compound & space group & case & theory & total net spin on aluminum atoms [electrons] & total net spin on magnesium atoms [electrons] & total net spin on nitrogen atoms [electrons] & total net spin on oxygen atoms [electrons] \\
\hline
alpha-aluminum(III) oxide & R-3c, rhombohedral & (Mg_Al + N_O) complex, spin-1 center in the 0 charge state, symmetry close to C1 & r2SCAN on HSE06 geometries & 0.01 & 0.02 & 1.53 & 0.44 \\